Relaxed structures from a DFT study of interstitial H in amorphous In-Mg-Zn oxide (In:Mg:Zn = 3:1:2)

They can include metastable forms and reference structures, such as a clean host or a free molecule. Learned potentials proposed many of the starting structures, and made any amorphous part.

A periodic cell (HIn36Mg12O90Zn24, charge -1), relaxed in HSE06:
163
Lattice="12.7688 0 0 0 12.7688 0 0 0 12.7688" pbc="T T T"
O 0.017 6.72 0.01
In 12.34 10.447 0.009
Zn 2.442 2.641 0.144
In 3.801 5.724 0.287
In 1.77 8.131 0.326
O 3.507 9.411 0.313
Mg 3.389 11.369 0.294
O 4.415 2.194 0.427
O 8.199 2.679 0.524
O 2.174 4.456 0.56
O 6.929 9.674 0.77
In 6.395 3.722 0.904
O 5.4 12.048 0.897
O 8.158 12.419 0.862
O 0.864 1.744 1.027
O 10.271 5.315 1.29
In 11.258 7.252 1.426
O 11.105 11.542 1.36
In 5.141 8.654 1.543
O 0.375 9.13 1.572
Zn 1.119 12.658 1.641
Zn 8.464 5.983 1.658
O 9.101 7.789 1.741
Zn 10.962 3.57 1.827
O 4.976 4.884 1.896
O 2.899 7.093 1.861
O 2.98 12.313 2.027
In 4.623 0.914 2.091
In 8.23 1.324 2.127
In 6.919 11.141 2.262
O 6.293 2.161 2.55
O 12.694 4.142 2.489
O 7.586 4.788 2.881
In 1.016 2.512 3.007
Zn 10.43 10.973 3.02
O 9.968 2.355 3.086
O 5.226 10.126 3.136
Zn 3.878 4.081 3.209
O 6.363 7.689 3.296
O 8.615 10.23 3.289
Zn 6 5.809 3.425
O 11.713 6.952 3.393
Zn 0.577 9.483 3.448
O 0.279 0.576 3.472
O 3.012 2.478 3.509
Zn 8.281 8.324 3.452
Mg 3.683 11.276 3.535
O 7.562 12.661 3.545
In 2.499 6.874 3.867
O 4.582 0.207 4.161
In 12.262 5.139 4.201
In 8.716 3.814 4.286
O 11.618 9.916 4.293
O 1.915 10.754 4.337
O 4.245 5.567 4.423
In 11.326 1.216 4.606
O 3.566 8.442 4.631
O 10.18 12.208 4.704
Zn 11.058 8.114 4.791
In 6.407 0.866 4.917
Zn 8.284 11.308 4.908
Zn 1.295 12.472 4.913
O 0.987 8.096 4.952
In 5.533 8.708 5.008
O 12.717 2.933 5.086
O 1.36 5.476 5.079
O 10.453 4.698 5.184
O 9.125 7.89 5.16
Mg 3.632 1.797 5.329
O 7.916 2.258 5.363
O 7.712 4.995 5.796
O 7.01 9.883 5.835
In 2.254 9.433 5.963
In 11.367 11.065 6.027
O 2.612 0.351 6.259
O 5.306 1.917 6.324
O 12.649 12.585 6.282
O 10.468 1.783 6.398
O 3.232 3.622 6.352
Mg 1.319 3.667 6.396
In 9.362 6.186 6.383
O 7.492 12.415 6.413
In 3.97 5.614 6.544
O 11.371 7.263 6.599
In 6.665 3.421 6.686
O 5.256 7.388 6.721
In 0.646 6.837 6.784
In 11.23 3.555 6.913
Zn 8.489 9.055 6.904
O 3.971 10.128 6.891
In 8.863 0.906 7.227
Zn 3.853 12.04 7.154
O 10.201 10.098 7.348
O 0.068 4.834 7.415
Mg 6.567 11.001 7.431
O 2.579 6.872 7.643
O 0.63 9.316 7.551
Mg 1.166 0.363 7.666
O 5.543 4.819 7.74
O 8.282 7.299 7.828
O 1.554 2.246 8.021
Zn 11.446 8.666 7.987
O 9.917 4.897 8.079
Mg 6.463 6.571 8.107
Zn 3.43 2.875 8.167
Zn 4.193 8.341 8.17
O 7.634 2.313 8.251
O 5.282 12.154 8.435
O 7.72 10.027 8.628
O 9.681 12.711 8.91
Zn 6.259 1.029 8.981
O 11.641 2.924 8.966
Zn 8.489 3.917 9.161
O 1.559 11.942 9.165
O 3.224 4.569 9.293
In 11.749 5.06 9.343
O 0.099 6.944 9.296
In 1.363 9.92 9.434
O 4.878 2.351 9.455
Mg 9.397 10.669 9.458
O 5.453 7.525 9.581
O 3.335 9.382 9.629
O 7.304 5.376 9.729
In 9.041 6.966 9.713
O 10.471 8.596 9.667
In 5.229 4.435 9.819
In 2.007 6.11 9.813
In 0.935 2.711 9.921
Zn 6.772 9.002 9.944
Zn 4.338 11.1 9.894
In 10.699 1.355 10.03
O 9.223 2.957 10.626
O 0.615 4.616 10.637
O 12.67 1.102 10.792
O 10.457 5.883 10.818
O 6.636 0.671 11.004
O 5.641 10.153 10.984
Mg 1.633 12.759 11.015
O 2.451 1.893 11.113
In 11.858 7.726 11.067
O 7.873 7.821 11.174
In 4.522 1.331 11.307
Zn 4.311 8.469 11.299
O 0.65 9.166 11.266
O 3.627 12.24 11.284
H 11.374 11.177 11.372
O 2.795 6.981 11.525
O 8.721 10.736 11.477
Mg 6.612 6.31 11.61
Zn 8.284 1.525 11.722
O 5.293 4.65 11.844
O 10.191 0.884 12.011
In 6.76 11.512 12.084
In 9.614 4.326 12.205
Mg 12.024 1.553 12.595
O 11.536 3.439 12.688
Zn 0.339 4.761 12.728
O 10.814 8.686 12.662
In 8.709 8.935 12.714
O 1.245 11.727 12.705
Mg 9.819 11.911 12.684
O 7.781 5.258 12.761
O 5.288 7.274 12.764

A periodic cell (HIn36Mg12O90Zn24, charge -1), relaxed in r2SCAN:
163
Lattice="12.7688 0 0 0 12.7688 0 0 0 12.7688" pbc="T T T"
Zn 2.503 2.668 0.116
O 0.011 6.659 0.057
In 3.877 5.652 0.281
Mg 3.735 11.26 0.312
O 4.451 2.177 0.38
O 3.522 9.334 0.372
In 12.371 10.347 0.416
O 8.29 2.628 0.522
O 2.196 4.474 0.542
In 1.826 7.952 0.513
O 6.974 9.667 0.73
O 8.122 12.449 0.846
In 6.458 3.672 0.911
O 5.464 12.055 0.882
O 0.975 1.793 1.009
O 10.326 5.224 1.305
O 10.899 11.378 1.426
In 11.281 7.182 1.476
In 5.2 8.555 1.585
Zn 1.19 12.708 1.598
Zn 8.52 5.926 1.65
O 9.152 7.744 1.69
Zn 11.026 3.435 1.784
O 0.423 8.98 1.769
O 5.038 4.842 1.915
O 3.056 7.006 1.928
O 2.983 12.189 1.891
In 4.603 0.925 2.062
In 8.265 1.31 2.171
In 6.956 11.125 2.26
O 12.727 4.165 2.414
O 6.316 2.13 2.546
O 7.64 4.71 2.837
In 1.036 2.525 3
O 10.027 2.304 3.102
O 5.274 10.098 3.097
Zn 3.923 4.085 3.243
Zn 10.375 10.935 3.181
O 6.407 7.613 3.279
O 8.574 10.173 3.335
O 0.294 0.555 3.406
O 3.067 2.458 3.444
Zn 8.306 8.27 3.411
Zn 6.097 5.717 3.494
O 11.661 6.925 3.469
Mg 3.698 11.219 3.48
Zn 0.583 9.447 3.6
O 7.618 12.628 3.575
In 2.579 6.844 3.924
O 4.563 0.176 4.074
In 12.252 5.081 4.174
In 8.771 3.76 4.279
O 11.605 9.881 4.337
O 1.936 10.772 4.288
O 4.315 5.566 4.461
O 3.621 8.518 4.561
In 11.368 1.128 4.68
Zn 10.982 8.114 4.831
In 6.376 0.819 4.902
O 10.161 12.121 4.867
Zn 1.323 12.484 4.866
O 12.736 2.948 5.04
O 1.084 8.048 4.95
In 5.591 8.646 5.002
Zn 8.268 11.26 4.994
O 1.372 5.432 5.063
O 10.437 4.722 5.216
O 9.065 7.88 5.154
Mg 3.634 1.789 5.284
O 7.918 2.215 5.357
O 7.656 5.002 5.685
In 2.345 9.495 5.934
O 6.984 9.878 5.856
O 2.592 0.406 6.191
In 11.524 10.964 6.161
O 12.603 12.719 6.185
O 5.289 1.924 6.287
O 3.254 3.644 6.308
O 10.443 1.829 6.408
Mg 1.324 3.739 6.356
In 9.277 6.201 6.39
O 7.362 12.393 6.453
In 6.646 3.43 6.644
In 3.958 5.63 6.607
In 0.605 6.85 6.692
O 11.332 7.337 6.658
O 5.186 7.426 6.757
In 11.192 3.603 6.934
Zn 8.434 9.11 6.963
O 4.03 10.196 6.989
O 0.487 9.759 7.066
In 8.814 0.887 7.154
O 0.037 4.9 7.397
O 10.138 10.102 7.426
Mg 6.296 10.975 7.417
Mg 1.116 0.595 7.513
Zn 3.539 12.087 7.494
O 2.511 6.966 7.628
O 5.582 4.846 7.749
O 8.207 7.342 7.839
O 1.52 2.417 7.95
Zn 3.443 2.87 8.107
O 9.842 4.964 8.117
Zn 11.404 8.682 8.096
O 7.601 2.328 8.236
Mg 6.383 6.65 8.161
Zn 4.041 8.455 8.22
O 7.574 10.088 8.638
O 5.169 12.182 8.571
Zn 6.249 1.007 8.932
O 1.945 12.212 8.873
O 9.643 12.729 8.864
O 11.618 3.019 8.969
In 0.995 10.308 9.07
Zn 8.427 3.911 9.172
O 3.23 4.639 9.196
In 11.747 5.144 9.34
O 0.087 7.065 9.314
Mg 9.31 10.727 9.346
O 4.846 2.336 9.415
O 5.304 7.631 9.591
O 2.943 9.46 9.632
In 9.019 6.927 9.715
In 5.215 4.403 9.809
O 7.276 5.418 9.758
In 2.028 6.206 9.782
O 10.416 8.565 9.762
In 0.95 2.802 9.887
Zn 4.138 11.039 9.933
In 10.683 1.391 9.954
Zn 6.701 9.036 9.963
O 12.7 1.087 10.558
O 9.194 2.918 10.609
O 0.632 4.702 10.632
Mg 1.621 0.027 10.906
O 10.465 5.884 10.877
O 6.64 0.65 10.987
O 5.511 10.154 11.032
O 2.451 1.92 11.074
In 11.881 7.729 11.107
O 7.827 7.838 11.161
H 1.527 9.35 11.153
In 4.508 1.269 11.259
Zn 4.307 8.407 11.348
O 8.802 10.746 11.44
O 3.488 12.198 11.385
Mg 6.663 6.258 11.636
O 2.823 6.969 11.557
Zn 8.309 1.469 11.719
O 0.77 9.118 11.728
O 5.34 4.599 11.837
O 10.269 0.761 11.923
In 6.794 11.49 12.036
In 9.679 4.248 12.207
Mg 12.183 1.306 12.497
O 11.598 3.283 12.648
O 0.529 12.102 12.611
Zn 0.334 4.68 12.745
O 10.916 8.786 12.689
In 8.759 8.927 12.674
O 7.839 5.209 12.756
O 5.342 7.222 12.765
Mg 9.743 11.918 12.752

A periodic cell (HIn36Mg12O90Zn24, charge -1), relaxed in HSE06:
163
Lattice="12.7688 0 0 0 12.7688 0 0 0 12.7688" pbc="T T T"
O 5.336 7.22 0.024
Zn 2.481 2.645 0.097
O 12.765 6.653 0.064
In 3.862 5.652 0.292
Mg 3.753 11.244 0.296
O 4.417 2.146 0.355
O 3.541 9.321 0.399
In 12.359 10.333 0.409
O 8.295 2.642 0.52
O 2.194 4.456 0.496
In 1.827 7.958 0.52
O 7.013 9.68 0.736
In 6.466 3.692 0.901
O 5.482 12.037 0.871
O 8.126 12.471 0.852
O 0.953 1.787 1.01
O 10.325 5.221 1.291
O 10.885 11.345 1.413
In 11.268 7.161 1.475
In 5.255 8.599 1.565
Zn 1.206 12.709 1.575
Zn 8.527 5.913 1.66
O 9.152 7.74 1.698
Zn 11.007 3.429 1.785
O 0.448 9.01 1.759
O 5.032 4.833 1.911
O 2.966 6.936 1.926
O 3.004 12.205 1.852
In 4.637 0.91 2.019
In 8.256 1.333 2.172
In 6.981 11.14 2.259
O 12.702 4.135 2.443
O 6.313 2.146 2.473
O 7.645 4.736 2.884
In 1.016 2.51 3
O 9.994 2.315 3.112
O 5.295 10.122 3.078
Zn 3.902 4.093 3.239
Zn 10.388 10.93 3.188
O 6.409 7.641 3.287
O 8.575 10.187 3.341
O 0.276 0.566 3.414
Zn 8.322 8.279 3.43
Mg 3.715 11.243 3.436
O 3.016 2.494 3.485
Zn 6.068 5.747 3.453
O 11.682 6.925 3.457
Zn 0.587 9.444 3.601
O 7.599 12.65 3.57
In 2.582 6.853 3.929
O 4.569 0.205 4.033
In 12.252 5.083 4.176
O 1.959 10.791 4.23
In 8.767 3.769 4.316
O 11.615 9.879 4.347
O 4.303 5.573 4.459
O 3.646 8.519 4.539
In 11.366 1.129 4.699
Zn 11.016 8.101 4.848
In 6.357 0.811 4.914
O 10.179 12.118 4.869
Zn 1.313 12.475 4.864
O 1.119 8.053 4.958
In 5.598 8.659 5.014
Zn 8.276 11.28 4.989
O 12.713 2.955 5.072
O 1.358 5.442 5.058
O 10.445 4.744 5.217
O 9.097 7.864 5.171
Mg 3.614 1.802 5.287
O 7.866 2.226 5.336
O 7.694 4.977 5.758
In 2.384 9.537 5.878
O 7.002 9.872 5.861
O 2.598 0.392 6.178
In 11.553 10.965 6.164
O 12.588 12.748 6.184
O 5.272 1.936 6.267
O 3.249 3.674 6.336
O 10.381 1.875 6.363
Mg 1.324 3.746 6.358
In 9.29 6.201 6.413
O 7.361 12.402 6.447
In 3.973 5.64 6.604
In 6.625 3.425 6.652
In 0.634 6.838 6.689
O 11.39 7.38 6.69
O 5.196 7.418 6.751
In 11.212 3.6 6.916
Zn 8.445 9.108 6.99
O 0.593 9.908 6.968
O 4.062 10.191 6.958
In 8.796 0.91 7.146
O 0.037 4.9 7.399
O 10.159 10.122 7.439
Mg 6.3 10.973 7.412
Mg 1.132 0.586 7.501
Zn 3.533 12.068 7.498
O 2.517 6.928 7.638
O 5.572 4.842 7.764
O 8.219 7.332 7.863
O 1.524 2.409 7.951
Zn 3.431 2.91 8.139
O 9.867 4.96 8.111
O 7.588 2.33 8.228
Mg 6.386 6.645 8.163
Zn 4.038 8.448 8.218
Zn 11.398 8.707 8.151
O 7.576 10.097 8.642
O 5.173 12.176 8.568
O 11.608 2.999 8.947
O 1.938 12.2 8.868
O 9.62 12.763 8.85
Zn 6.243 1.005 8.959
In 0.981 10.291 9.023
Zn 8.446 3.908 9.161
O 3.25 4.638 9.26
In 11.748 5.125 9.336
Mg 9.289 10.781 9.332
O 4.851 2.344 9.441
O 0.102 7.017 9.363
O 5.321 7.638 9.589
O 2.954 9.464 9.608
In 9.011 6.907 9.741
In 5.231 4.403 9.83
O 7.277 5.404 9.768
In 2.019 6.169 9.813
O 10.408 8.507 9.796
In 0.924 2.762 9.876
Zn 4.142 11.027 9.936
In 10.671 1.392 9.955
Zn 6.71 9.039 9.977
O 12.676 1.067 10.551
O 9.194 2.913 10.608
O 0.62 4.652 10.619
Mg 1.604 0.001 10.893
O 10.457 5.844 10.867
O 6.629 0.643 11
O 5.522 10.158 11.05
O 2.425 1.888 11.055
In 11.885 7.709 11.118
H 1.466 9.356 11.134
In 4.479 1.252 11.248
O 7.831 7.832 11.18
Zn 4.303 8.394 11.345
O 8.8 10.751 11.443
O 3.479 12.186 11.381
O 2.819 6.965 11.567
Zn 8.307 1.47 11.73
Mg 6.66 6.261 11.658
O 0.759 9.097 11.748
O 10.261 0.749 11.911
O 5.343 4.61 11.853
In 6.805 11.493 12.035
In 9.675 4.239 12.204
Mg 12.175 1.296 12.487
O 0.511 12.084 12.608
O 11.578 3.268 12.653
Zn 0.326 4.674 12.729
O 10.913 8.762 12.697
In 8.777 8.924 12.673
O 7.84 5.207 12.764
Mg 9.737 11.921 12.758

A periodic cell (HIn36Mg12O90Zn24, charge -1), relaxed in r2SCAN:
163
Lattice="12.7688 0 0 0 12.7688 0 0 0 12.7688" pbc="T T T"
O 7.812 5.209 0
O 0.039 6.702 0.012
Mg 9.769 11.963 0.033
Zn 2.51 2.695 0.149
O 3.567 9.39 0.234
In 12.382 10.351 0.217
In 3.864 5.702 0.292
In 1.828 8.092 0.295
Mg 3.705 11.306 0.33
O 4.46 2.192 0.395
O 8.266 2.625 0.51
O 2.187 4.501 0.577
O 6.936 9.676 0.735
In 6.395 3.646 0.849
O 5.449 12.094 0.876
O 8.139 12.452 0.906
O 0.979 1.827 1.051
O 10.32 5.255 1.285
In 11.257 7.201 1.396
O 10.989 11.362 1.376
In 5.126 8.555 1.551
Zn 1.149 12.727 1.624
Zn 8.504 5.896 1.683
O 9.117 7.735 1.706
O 0.526 9.103 1.654
Zn 10.964 3.44 1.803
O 3.079 7.163 1.841
O 5.02 4.844 1.902
O 2.955 12.199 1.926
In 4.565 0.942 2.106
In 8.182 1.341 2.216
In 6.898 11.118 2.266
O 6.255 2.173 2.501
O 12.639 4.154 2.456
In 1.034 2.582 3.045
O 7.686 4.751 2.965
O 9.963 2.313 3.109
O 5.19 10.1 3.089
Zn 10.405 10.923 3.113
Zn 3.923 4.071 3.283
O 6.39 7.659 3.265
O 8.576 10.201 3.311
O 0.301 0.58 3.442
O 3.078 2.422 3.445
Zn 6.091 5.751 3.403
O 11.692 7.088 3.394
Zn 8.293 8.291 3.412
Zn 0.537 9.379 3.547
Mg 3.614 11.211 3.527
O 7.468 12.627 3.595
In 2.558 6.843 3.831
O 4.499 0.163 4.133
In 12.312 5.268 4.139
O 11.626 9.964 4.337
In 8.801 3.738 4.4
O 4.361 5.597 4.402
O 1.867 10.7 4.35
O 3.553 8.473 4.592
In 11.359 1.162 4.657
O 1.526 5.245 4.73
Zn 11.012 8.193 4.848
O 10.089 12.207 4.768
Zn 8.238 11.29 4.937
Zn 1.176 12.382 4.928
In 6.279 0.728 5.036
O 1.005 7.952 5.042
In 5.531 8.668 4.977
O 12.734 2.905 5.12
O 10.517 4.831 5.167
O 9.056 7.957 5.19
Mg 3.562 1.673 5.305
O 7.676 2.236 5.278
O 7.787 4.917 5.911
O 6.917 9.922 5.854
In 2.259 9.41 5.983
O 2.531 0.249 6.236
O 10.209 2.077 6.157
O 3.305 3.637 6.232
In 11.143 11.024 6.216
O 12.472 12.668 6.248
Mg 1.388 3.771 6.291
In 9.37 6.227 6.411
O 5.172 1.803 6.493
In 3.969 5.647 6.499
O 7.457 12.405 6.489
In 6.569 3.385 6.675
O 5.255 7.387 6.705
O 11.268 7.431 6.687
In 11.316 3.633 6.822
Zn 8.332 9.003 6.867
In 0.562 7.053 7.042
O 3.942 10.091 6.99
In 8.871 0.945 7.174
O 0.136 4.971 7.316
Mg 6.51 11.004 7.501
Zn 3.519 11.945 7.513
Mg 1.073 0.477 7.579
O 0.709 9.233 7.572
O 2.621 6.84 7.711
O 5.474 4.8 7.766
O 8.188 7.309 7.821
O 1.623 2.314 7.891
Zn 11.316 9.049 7.9
Zn 3.573 2.744 7.969
Mg 6.407 6.553 8.132
O 7.612 2.315 8.237
O 9.923 5.014 8.16
Zn 4.131 8.394 8.19
O 5.214 12.112 8.521
O 7.93 10.085 8.57
O 11.701 2.989 8.807
O 9.803 12.763 8.789
Zn 6.258 0.973 8.924
O 1.817 12.01 8.976
Zn 8.465 3.911 9.125
O 3.117 4.376 9.339
O 0.159 6.955 9.327
H 11.953 11.702 9.315
O 4.879 2.268 9.434
In 11.776 5.065 9.352
O 5.454 7.64 9.546
In 1.206 10.022 9.482
In 9.083 6.883 9.649
O 10.449 8.539 9.567
Mg 9.617 10.699 9.616
O 11.812 10.797 9.62
O 7.272 5.359 9.723
O 3.207 9.38 9.711
In 1.186 2.835 9.829
In 5.171 4.333 9.822
In 2.066 6.086 9.813
In 10.767 1.462 9.938
Zn 6.888 9.03 9.872
Zn 4.281 11.029 9.956
O 0.009 1.184 10.529
O 9.264 2.95 10.579
O 0.614 4.628 10.672
Mg 1.651 0.042 10.93
O 10.504 5.893 10.874
O 5.737 10.175 10.921
O 6.695 0.651 10.982
In 11.872 7.754 11.037
O 2.51 1.88 11.14
O 7.918 7.809 11.12
In 4.558 1.25 11.304
Zn 4.369 8.432 11.253
O 0.659 9.223 11.432
O 3.546 12.175 11.357
O 2.86 6.946 11.515
O 8.857 10.748 11.519
Mg 6.676 6.264 11.585
Zn 8.369 1.494 11.698
O 5.318 4.612 11.828
O 10.303 0.762 11.88
In 6.839 11.515 12.069
In 9.668 4.277 12.209
Mg 12.233 1.357 12.476
O 10.86 8.748 12.643
O 0.583 12.153 12.588
O 11.572 3.297 12.672
O 5.361 7.244 12.715
In 8.718 8.906 12.705
Zn 0.319 4.696 12.765

A periodic cell (HIn36Mg12O90Zn24, charge -1), relaxed in HSE06:
163
Lattice="12.7688 0 0 0 12.7688 0 0 0 12.7688" pbc="T T T"
O 0.028 6.712 0.006
Mg 9.758 11.962 0.028
Zn 2.484 2.686 0.146
O 3.572 9.387 0.247
In 12.38 10.34 0.212
In 3.858 5.704 0.294
In 1.833 8.093 0.302
Mg 3.718 11.303 0.33
O 4.426 2.169 0.395
O 8.247 2.637 0.513
O 2.186 4.504 0.538
O 6.952 9.682 0.743
In 6.398 3.665 0.851
O 5.458 12.084 0.885
O 8.135 12.463 0.9
O 0.958 1.825 1.062
O 10.322 5.253 1.262
In 11.243 7.187 1.385
O 10.968 11.326 1.35
In 5.14 8.572 1.545
O 0.556 9.129 1.637
Zn 1.162 12.728 1.614
Zn 8.51 5.895 1.667
O 9.116 7.738 1.703
Zn 10.965 3.439 1.793
O 3.05 7.143 1.847
O 5.013 4.84 1.899
O 2.968 12.205 1.917
In 4.583 0.932 2.093
In 8.183 1.35 2.204
In 6.9 11.12 2.268
O 6.258 2.176 2.481
O 12.627 4.122 2.491
O 7.679 4.777 2.966
O 9.942 2.323 3.104
In 1.021 2.56 3.062
O 5.191 10.102 3.079
Zn 10.404 10.915 3.102
Zn 3.917 4.068 3.278
O 6.379 7.672 3.276
O 8.565 10.206 3.314
Zn 6.071 5.766 3.403
O 11.686 7.069 3.374
Zn 8.292 8.293 3.418
O 0.295 0.576 3.453
O 3.048 2.438 3.478
Zn 0.553 9.391 3.536
Mg 3.632 11.23 3.516
O 7.472 12.639 3.575
In 2.561 6.836 3.841
O 4.521 0.181 4.114
In 12.302 5.265 4.137
O 11.632 9.948 4.316
O 1.893 10.702 4.347
In 8.797 3.76 4.377
O 4.348 5.582 4.418
O 3.562 8.451 4.603
In 11.374 1.148 4.685
O 1.5 5.262 4.738
O 10.116 12.201 4.742
Zn 11.028 8.177 4.847
Zn 8.244 11.309 4.926
Zn 1.199 12.384 4.929
In 6.304 0.766 5.004
O 1.012 7.955 5.033
In 5.527 8.667 4.987
O 12.735 2.882 5.144
O 10.523 4.806 5.17
O 9.068 7.937 5.193
Mg 3.575 1.699 5.324
O 7.73 2.246 5.284
O 7.804 4.92 5.9
O 6.914 9.915 5.861
In 2.258 9.399 5.967
O 2.55 0.265 6.239
O 10.268 2.012 6.223
In 11.152 11.008 6.184
O 12.495 12.63 6.249
O 3.288 3.656 6.282
Mg 1.378 3.785 6.282
O 5.213 1.846 6.423
In 9.385 6.216 6.415
In 3.988 5.644 6.521
O 7.467 12.418 6.463
In 6.597 3.395 6.668
O 5.263 7.382 6.706
O 11.288 7.417 6.686
In 11.32 3.616 6.833
Zn 8.324 8.982 6.866
In 0.573 7.045 7.037
O 3.911 10.077 6.991
In 8.858 0.949 7.187
O 0.122 4.966 7.319
Mg 6.545 11.022 7.494
Zn 3.536 11.937 7.493
Mg 1.091 0.47 7.573
O 0.73 9.213 7.575
O 2.618 6.829 7.701
O 5.508 4.8 7.765
O 8.207 7.288 7.831
O 1.598 2.314 7.923
Zn 11.34 9.043 7.917
Zn 3.515 2.831 8.048
O 9.936 4.986 8.135
Mg 6.414 6.564 8.137
O 7.608 2.319 8.236
Zn 4.127 8.394 8.193
O 5.227 12.11 8.507
O 7.935 10.081 8.57
O 9.764 0.004 8.813
O 11.685 2.99 8.841
Zn 6.245 0.986 8.949
O 1.809 12.002 8.982
Zn 8.482 3.918 9.123
H 11.936 11.666 9.234
In 11.775 5.079 9.333
O 0.169 6.945 9.336
O 3.188 4.439 9.354
O 4.873 2.288 9.454
O 5.463 7.658 9.543
In 1.217 10.019 9.471
O 10.458 8.514 9.576
Mg 9.604 10.719 9.611
O 11.8 10.774 9.565
O 7.277 5.362 9.737
In 9.077 6.899 9.668
O 3.211 9.394 9.72
In 1.084 2.787 9.841
In 5.218 4.347 9.832
In 2.066 6.077 9.822
Zn 6.886 9.046 9.891
In 10.737 1.454 9.953
Zn 4.287 11.043 9.965
O 12.733 1.143 10.542
O 9.25 2.947 10.587
O 0.617 4.616 10.638
O 10.497 5.879 10.849
Mg 1.633 0.03 10.937
O 5.74 10.197 10.937
O 6.666 0.655 10.999
In 11.879 7.755 11.035
O 2.467 1.881 11.122
O 7.921 7.817 11.135
In 4.52 1.266 11.3
Zn 4.357 8.433 11.253
O 0.647 9.23 11.416
O 3.539 12.188 11.365
O 2.848 6.95 11.522
O 8.849 10.749 11.519
Mg 6.679 6.273 11.605
Zn 8.349 1.5 11.712
O 5.325 4.613 11.842
O 10.284 0.767 11.893
In 6.838 11.526 12.078
In 9.67 4.278 12.195
Mg 12.215 1.348 12.485
O 10.86 8.731 12.642
O 0.57 12.141 12.595
O 11.568 3.298 12.661
Zn 0.321 4.708 12.729
O 5.352 7.244 12.73
In 8.727 8.916 12.709
O 7.821 5.206 12.759

A periodic cell (In36Mg12O90Zn24), relaxed in r2SCAN:
162
Lattice="12.7688 0 0 0 12.7688 0 0 0 12.7688" pbc="T T T"
Zn 0.357 4.697 0.029
O 7.814 5.177 0.009
Mg 9.774 11.945 0
Zn 2.544 2.678 0.145
O 0.079 6.739 0.072
In 12.404 10.374 0.231
In 3.872 5.696 0.298
O 3.565 9.372 0.295
Mg 3.74 11.289 0.335
O 4.496 2.175 0.371
In 1.853 8.081 0.401
O 8.298 2.604 0.515
O 2.22 4.479 0.6
In 6.397 3.608 0.814
O 7.001 9.666 0.769
O 5.478 12.07 0.894
O 8.169 12.433 0.917
O 1.002 1.818 1.053
O 10.318 5.222 1.328
In 11.232 7.152 1.427
O 10.987 11.369 1.381
In 5.197 8.567 1.558
Zn 1.179 12.722 1.613
Zn 8.489 5.867 1.694
O 9.118 7.712 1.706
O 0.613 9.232 1.68
Zn 11.01 3.43 1.826
O 5.058 4.838 1.887
O 3.058 7.118 1.896
O 2.973 12.193 1.924
In 4.594 0.929 2.088
In 8.204 1.335 2.226
In 6.939 11.126 2.283
O 12.714 4.189 2.449
O 6.274 2.16 2.48
In 1.036 2.554 3.037
O 7.706 4.758 3.025
Zn 10.39 10.717 3.006
O 10.01 2.296 3.128
O 5.236 10.098 3.103
Zn 3.931 4.077 3.223
O 6.405 7.635 3.264
O 3.076 2.444 3.444
Zn 6.084 5.729 3.406
O 11.808 7.101 3.391
Zn 8.31 8.25 3.426
O 8.607 10.183 3.361
O 0.257 0.582 3.469
Mg 3.65 11.209 3.525
Zn 0.58 9.5 3.571
O 7.518 12.618 3.62
In 2.555 6.918 3.889
O 4.496 0.18 4.127
In 12.305 5.224 4.152
In 8.824 3.73 4.442
O 4.302 5.608 4.382
O 11.599 10.028 4.388
O 1.903 10.788 4.398
O 3.59 8.527 4.649
In 11.339 1.218 4.69
Zn 11.053 8.17 4.833
Zn 1.254 12.498 4.934
In 6.272 0.713 5.043
O 1.024 8.151 5.028
In 5.585 8.644 4.978
Zn 8.233 11.269 4.999
O 0.006 2.97 5.092
O 1.405 5.522 5.068
O 7.675 2.212 5.245
O 10.525 4.85 5.181
O 9.126 7.919 5.156
Mg 3.583 1.727 5.3
O 9.951 12.348 5.251
O 6.976 9.882 5.849
O 7.819 4.895 5.978
In 2.311 9.497 6.034
O 10.191 2.186 6.147
O 3.28 3.642 6.224
In 11.344 11.095 6.22
O 2.558 0.313 6.282
O 12.543 12.744 6.282
Mg 1.376 3.715 6.403
In 9.374 6.245 6.418
O 5.169 1.823 6.504
In 3.992 5.621 6.504
O 7.32 12.393 6.549
O 11.392 7.318 6.614
In 6.633 3.333 6.716
O 5.294 7.365 6.713
In 0.676 6.88 6.796
In 11.283 3.692 6.896
In 8.949 0.803 7.035
Zn 8.422 9.093 6.959
O 4.019 10.149 7.039
O 0.163 4.91 7.456
O 10.157 10.039 7.461
Mg 6.312 10.941 7.451
Zn 3.559 12.031 7.532
O 0.576 9.459 7.555
Mg 1.095 0.48 7.664
O 5.504 4.776 7.748
O 2.628 6.904 7.672
O 1.668 2.305 7.945
O 8.26 7.348 7.855
Zn 3.63 2.717 7.955
Mg 6.486 6.511 8.113
Zn 11.443 8.629 8.067
O 7.723 2.233 8.204
O 9.956 5.046 8.191
Zn 4.219 8.327 8.187
O 7.61 10.071 8.64
O 5.178 12.158 8.589
O 9.852 12.691 8.744
Zn 6.338 0.966 8.909
O 11.7 2.982 8.852
O 1.801 11.968 9.021
Zn 8.498 3.857 9.12
O 3.124 4.435 9.307
O 0.157 7.025 9.327
O 4.944 2.293 9.426
In 11.796 5.078 9.404
In 1.393 9.94 9.43
Mg 9.34 10.702 9.361
O 5.448 7.482 9.585
O 7.329 5.327 9.712
In 9.095 6.859 9.703
O 10.481 8.557 9.738
O 3.331 9.324 9.7
In 5.17 4.375 9.808
In 2.063 6.13 9.803
In 10.782 1.403 9.906
In 1.191 2.862 9.857
Zn 6.784 8.946 9.947
Zn 4.346 11.033 9.997
O 0.033 1.186 10.53
O 9.291 2.92 10.59
O 0.642 4.667 10.708
Mg 1.66 0.042 10.944
O 10.527 5.882 10.934
O 6.72 0.622 10.985
O 2.537 1.886 11.129
In 11.908 7.738 11.11
O 5.682 10.111 11.051
O 7.91 7.778 11.156
In 4.583 1.245 11.263
Zn 4.357 8.401 11.309
O 0.568 9.369 11.299
O 3.55 12.172 11.373
O 8.864 10.741 11.46
Mg 6.673 6.237 11.592
O 2.818 6.977 11.55
Zn 8.391 1.477 11.692
O 5.316 4.617 11.82
O 10.332 0.738 11.863
In 6.862 11.495 12.075
In 9.677 4.238 12.228
Mg 12.239 1.358 12.468
O 0.563 12.18 12.59
O 11.604 3.299 12.702
O 5.36 7.232 12.739
O 10.906 8.757 12.728
In 8.76 8.904 12.681
